Simulation summary

compound & space group & case & method & remark & result \\
\hline
CdZn2O3 & P3m1 & N substituting for O (next to 4 Zn), 8.33% N & DFT-PBE & - & net spin moment of the cell 0.995 μB; largest spin moment on one atom 0.349 μB \\
α-trisilicon tetranitride & - & $\mathrm{Bi_{Si}}$ (site 1 of 2), sublattice concentration 1/12 & DFT-PBEsol & - & net spin moment of the cell 1 μB; largest spin moment on one atom 0.292 μB \\
calcium titanium manganese oxide (Ca$_2$Ti$_2$MnO$_8$) & C2/m & $\mathrm{V_{O}}$[0] (next to 2 Ti), calculated in a cell of 26 atoms & DFT-r2SCAN & - & net spin moment of the cell 8 μB; largest spin moment on one atom 3.700 μB \\
lithium hafnium tungsten oxide (Li$_2$HfWO$_6$) & R3 & $\mathrm{Pd_{Li}}$ (3-fold site), sublattice concentration 1/8 & DFT-PBE & - & net spin moment of the cell 1 μB; largest spin moment on one atom 0.683 μB \\
ZnCdGeSiO6 & R3 & Ga substituting for Si, 1 in 4 & DFT-PBEsol & - & net spin moment of the cell 1 μB; largest spin moment on one atom 0.077 μB \\
scandium zinc indium oxide (ScZnInO$_4$) & R3m & $\mathrm{Zn_{In}}$[0], calculated in a cell of 28 atoms & DFT (LDA) & doubtful: the moment doesn't fit the electron count, so bands are partly filled on this k-mesh & net spin moment of the cell 0.856 μB; largest spin moment on one atom 0.097 μB \\
Ge$_4$N$_4$OS & Cm & $\mathrm{V_{N}}$[0] (site 2 of 2), calculated in a cell of 30 atoms & PBE+D3(BJ) & - & net spin moment of the cell 1 μB; largest spin moment on one atom 0.331 μB \\
Ge3N4 & I-43d & neutral N vacancy, 28-atom cell & PBE+D3(BJ) & - & net spin moment of the cell 0.927 μB; largest spin moment on one atom 0.197 μB \\
lead zirconate titanate 50/50 (Pb$_2$ZrTiO$_6$) & Pmm2 & $\mathrm{Ti_{Pb}}$[0], calculated in a cell of 30 atoms & DFT-PBEsol & - & net spin moment of the cell 2 μB; largest spin moment on one atom 0.686 μB \\
hexagonal trisodium antimonide & - & $\mathrm{Sn_{Sb}}$, sublattice concentration 1/6 & DFT-r2SCAN & - & net spin moment of the cell 1 μB; largest spin moment on one atom 0.232 μB \\
hafnium tin sulfide (HfSn$_3$S$_8$) & P2/m & $\mathrm{As_{S}}$ (site 2 of 4), with 12.5% arsenic & DFT-HSE06 & doubtful & net spin moment of the cell 0.333 μB; largest spin moment on one atom 0.118 μB \\
trisodium orthovanadate (Na$_3$VO$_4$) & I-42m & $\mathrm{Zr_{V}}$, sublattice concentration 1/4 & DFT-r2SCAN & - & net spin moment of the cell 1 μB; largest spin moment on one atom 0.195 μB \\
rubidium hexachloroplumbate(IV) (Rb$_2$PbCl$_6$) & Fm-3m & $\mathrm{V_{Rb}}$[0], calculated in a cell of 36 atoms & DFT (LDA) & doubtful & net spin moment of the cell 0.000 μB; largest spin moment on one atom 0.000 μB \\
MgZnW2O8 & P2 & F substituting for O (site 3 of 4), 1 in 16 & DFT-PBE & - & net spin moment of the cell 1 μB; largest spin moment on one atom 0.649 μB \\
cobalt magnesium chromium oxide (CoMgCr$_4$O$_8$) & F-43m & $\mathrm{N_{O}}$ (next to 1 Co and 3 Cr), with 6.25% nitrogen & DFT-PBEsol & not the ground state; doubtful: the cell isn't fully relaxed & net spin moment of the cell 23 μB; largest spin moment on one atom 2.335 μB \\
Ga$_3$Al$_3$P$_2$As$_4$ & P3m1 & $\mathrm{Mg_{Al}}$ (next to 3 As and 1 P), with 8.33% magnesium & DFT-PBE & doubtful: the moment doesn't fit the electron count, so bands are partly filled on this k-mesh & net spin moment of the cell 0.526 μB; largest spin moment on one atom 0.045 μB \\
indium gallium aluminum phosphide (InGaAlP$_3$) & P3m1 & $\mathrm{Si_{P}}$ (next to 1 Ga and 3 In), sublattice concentration 1/12 & SCAN & doubtful: the moment doesn't fit the electron count, so bands are partly filled on this k-mesh & net spin moment of the cell 0.559 μB; largest spin moment on one atom 0.097 μB \\
SiO2 & P6322 & neutral Si vacancy, 36-atom cell & DFT-PBE & - & net spin moment of the cell 4 μB; largest spin moment on one atom 0.719 μB \\
Ca$_2$Mg$_4$AsBi$_3$ & P3m1 & $\mathrm{V_{Bi}}$[0] (site 3 of 3), calculated in a cell of 30 atoms & DFT-PBEsol & doubtful & net spin moment of the cell 0.499 μB; largest spin moment on one atom 0.015 μB \\
SiGe2N4 & P1 & Al substituting for Ge (site 6 of 8), 1 in 8 & DFT-PBE & doubtful: the moment doesn't fit the electron count, so bands are partly filled on this k-mesh & net spin moment of the cell 0.501 μB; largest spin moment on one atom 0.114 μB \\
HfZrGe$_2$O$_8$ & I-4 & $\mathrm{V_{Ge}}$[0] (site 1 of 2), calculated in a cell of 24 atoms & DFT-PBE & - & net spin moment of the cell 4 μB \\
GeSi$_2$N$_4$ & Pm & $\mathrm{Al_{Ge}}$ (site 1 of 2), sublattice concentration 1/4 & DFT-PBEsol & doubtful: the moment doesn't fit the electron count, so bands are partly filled on this k-mesh & net spin moment of the cell 0.734 μB; largest spin moment on one atom 0.118 μB \\
RhF3 & R-3c & O substituting for F, 16.7% O & DFT-PBE & - & net spin moment of the cell 1 μB; largest spin moment on one atom 0.357 μB \\
Al3GaO6 & R3 & Ti substituting for Ga, 1 in 4 & DFT-r2SCAN & - & net spin moment of the cell 1 μB; largest spin moment on one atom 0.905 μB \\